Calculated properties

ZrTi3Ge4Si4 (C2), +0.5% uniaxial deformation along [001]
functional: r2SCAN
volume per atom: 15.6 Å³ per atom

FeNiN (P4/mmm), +0.5% biaxial strain in the (001) plane
functional: PBE
volume per atom: 9.8 Å³ per atom

CuZnS2 (P-4m2)
functional: PET-OMat-S (machine-learned potential)
volume per atom: 18.9 Å³ per atom

ordered In0.5Ga0.5Sb (P3m1)
functional: PBE
volume per atom: 33.3 Å³ per atom